crystal  case  theory  remark  third-intermediate (adduct) electronic energy relative to the reactants at infinite separation [kJ mol⁻¹]  electronic energy of the fourth transition state (Si–N bond breaking) with respect to the isolated reactants [kJ mol⁻¹]  electronic energy of the product complex relative to the isolated reactants [kJ mol⁻¹]
the aqueous cleavage of the Si-N bond of Si(NH2)3-NHSiH3 (a cluster model of silicon nitride) by HF2⁻ with NH4⁺  3 further explicit waters, etchant at 1 mol/L, its parts already together, associative path  ωB97M-V/SMD//B3LYP-D4  this method missed its lab check  -72.6  -58.6  -123.3